(Be, Sn)-codoped GaN in the rocksalt structure (8.33% and 8.33% of cation sites, respectively) (stress-free, one quasi-random Ga40Be4Sn4N48 cell) was studied in LDA (remark: the same calculation in r2SCAN+rVV10 missed its lab check), where its ΔE relative to wurtzite equals 789.7 meV per formula unit.
Within LDA, Na/Sc co-doped zinc-blende ZnO (8.33% Na and 8.33% Sc, as fractions of cation sites) (stress-free, one quasi-random Zn40Na4Sc4O48 cell) (remark: not checked against measurements) is found to have a ΔE relative to wurtzite of 13.4 meV per formula unit.
Within PBEsol, Be-doped rocksalt AlN with 18.8% cation substitution and charge-compensating vacancies on 6.25% of the nitrogen sites (stress-free, one quasi-random Al39Be9N45 cell) (remark: the same calculation in r2SCAN+rVV10 missed its lab check) is found to have a ΔE relative to wurtzite of 219.5 meV per formula unit.
Be/Ti co-doped zinc-blende AlN (12.5% Be and 12.5% Ti, as fractions of cation sites) (stress-free, one quasi-random Al36Be6Ti6N48 cell) was studied in HSE06 on r2SCAN+rVV10 geometries (remark: not checked against measurements), where its ΔE relative to wurtzite equals 34.9 meV per formula unit.
Within r²SCAN, sphalerite-type ZnS with Mg occupying 4.17% of the cation sublattice (stress-free, one quasi-random Zn46Mg2S48 cell) (remark: not checked against measurements) is found to have a ΔE relative to wurtzite of -4.5 meV per formula unit.
Within r²SCAN, ZB ZnO containing lanthanum dopants on 8.33% of cation sites and compensating cation vacancies at a site fraction of 4.17% (stress-free, one quasi-random Zn42La4O48 cell) (remark: not checked against measurements) is found to have a ΔE relative to wurtzite of 5.3 meV per formula unit.
Within r2SCAN+rVV10, layered hexagonal Zn₀.₆₇Mg₀.₃₃O, held flat, with Y substituted on 12.5% of cation sites and 6.25% of cation sites left vacant for charge compensation (stress-free, one quasi-random Zn23Mg16Y6O48 cell) (remark: not checked against measurements) is found to have a ΔE relative to wurtzite of 14.6 meV per formula unit.
Ca/Nb co-doped zinc-blende GaN (25% Ca and 12.5% Nb, as fractions of cation sites) (stress-free, one quasi-random Ga30Ca12Nb6N48 cell) was studied in r²SCAN (remark: not checked against measurements), where its ΔE relative to wurtzite equals 38.8 meV per formula unit.
Within r²SCAN, cubic rocksalt (B1) ZnO doped with aluminum on 4.17% of the cation sites, charge-balanced by vacancies on 2.08% of the cation sites (stress-free, one quasi-random Zn45Al2O48 cell) (remark: the same calculation in r2SCAN+rVV10 missed its lab check) is found to have a ΔE relative to wurtzite of 177.2 meV per formula unit.
Within PBEsol, rock salt AlN with As on 4.17% of the anion sites (stress-free, Al48N46As2 cell) (remark: the same calculation in r2SCAN+rVV10 missed its lab check) is found to have a ΔE relative to wurtzite of 329.5 meV per formula unit.
Within PBEsol, layered hexagonal GaN co-doped with 4.17 cat% Ca and 4.17 cat% Sn, held flat (stress-free, one quasi-random Ga44Ca2Sn2N48 cell) (remark: not checked against measurements) is found to have a ΔE relative to wurtzite of 419.7 meV per formula unit.
Ca-doped rocksalt GaN with 18.8% cation substitution and charge-compensating vacancies on 6.25% of the nitrogen sites (stress-free, one quasi-random Ga39Ca9N45 cell) was studied in PBEsol (remark: the same calculation in r2SCAN+rVV10 missed its lab check), where its ΔE relative to wurtzite equals 397.0 meV per formula unit.
Within HSE06 on r2SCAN+rVV10 geometries, layered hexagonal AlN co-doped with 8.33 cat% Li and 16.7 cat% Si, held flat (stress-free, one quasi-random Al36Si8Li4N48 cell) (remark: not checked against measurements) is found to have a ΔE relative to wurtzite of 254.6 meV per formula unit.
cubic rocksalt (B1) ZnO doped with tin on 2.08% of the cation sites, charge-balanced by vacancies on 2.08% of the cation sites (stress-free, one quasi-random Zn46SnO48 cell) was studied in PBEsol (remark: the same calculation in r2SCAN+rVV10 missed its lab check), where its ΔE relative to wurtzite equals 180.9 meV per formula unit.
layered hexagonal AlN co-doped with 4.17 cat% Zn and 4.17 cat% Ge, held flat (stress-free, one quasi-random Al44Zn2Ge2N48 cell) was studied in HSE06 on r2SCAN+rVV10 geometries (remark: not checked against measurements), where its ΔE relative to wurtzite equals 250.8 meV per formula unit.
Within LDA, sphalerite-type Zn₀.₆₇Mg₀.₃₃O with Ca occupying 8.33% of the cation sublattice (stress-free, one quasi-random Zn28Mg16Ca4O48 cell) (remark: not checked against measurements) is found to have a ΔE relative to wurtzite of 27.0 meV per formula unit.
Within r²SCAN, rock salt Al0.75Sc0.25N with Mg on 8.33% of the cation sites and Hf on 8.33% of the cation sites (stress-free, one quasi-random Al28Sc12Hf4Mg4N48 cell) (remark: the same calculation in r2SCAN+rVV10 missed its lab check) is found to have a ΔE relative to wurtzite of 96.3 meV per formula unit.
layered hexagonal AlN co-doped with 25 cat% Mg and 12.5 cat% V, held flat (stress-free, one quasi-random Al30Mg12V6N48 cell) was studied in PBEsol (remark: not checked against measurements), where its ΔE relative to wurtzite equals 41.2 meV per formula unit.
layered hexagonal Al₀.₆₇Sc₀.₃₃N co-doped with 8.33 cat% Mg and 8.33 cat% Si, held flat (stress-free, one quasi-random Al24Sc16Si4Mg4N48 cell) was studied in PBEsol (remark: not checked against measurements), where its ΔE relative to wurtzite equals 51.8 meV per formula unit.
Within r2SCAN+rVV10, cubic rocksalt (B1) GaN with 16.7% chromium substitution on the cation sublattice (stress-free, one quasi-random Ga40Cr8N48 cell) (remark: this method missed its lab check; an electronic state is unsure) is found to have a ΔE relative to wurtzite of 506.4 meV per formula unit.
Within PBEsol, (Ca, Zr)-codoped Al₀.₇₅Sc₀.₂₅N in the rocksalt structure (8.33% and 8.33% of cation sites, respectively) (stress-free, one quasi-random Al28Sc12Zr4Ca4N48 cell) (remark: the same calculation in r2SCAN+rVV10 missed its lab check) is found to have a ΔE relative to wurtzite of 34.7 meV per formula unit.
layered hexagonal (held flat) AlN with Be on 16.7% of the cation sites and Ge on 16.7% of the cation sites (stress-free, one quasi-random Al32Be8Ge8N48 cell) was studied in HSE06 on r2SCAN+rVV10 geometries (remark: not checked against measurements), where its ΔE relative to wurtzite equals 323.8 meV per formula unit.
Li/Si co-doped zinc-blende AlN (12.5% Li and 25% Si, as fractions of cation sites) (stress-free, one quasi-random Al30Si12Li6N48 cell) was studied in PBEsol (remark: not checked against measurements), where its ΔE relative to wurtzite equals 74.0 meV per formula unit.
planar-constrained hexagonal h-ZnS with 33.3% of the cations replaced by Cd (stress-free, one quasi-random Zn32Cd16S48 cell) was studied in r2SCAN+rVV10 (remark: not checked against measurements), where its ΔE relative to wurtzite equals 288.9 meV per formula unit.